First-principles data

compound  system  functional  remark  lattice thermal conductivity κ<sub>L</sub> at 300 K in the mass-only approximation for defect scattering [W/(m·K)]  κ<sub>L</sub> (300 K, defect IFC perturbation only) [W/(m·K)]
zinc blende SiC  Au on the Si site (Au<sub>Si</sub>), neutral, 3 unpaired electrons, 1e20 defects/cm³  r2SCAN + T-matrix and Boltzmann transport  this method missed its lab check; leaves out scattering by the defect's spin or reorientation  173  308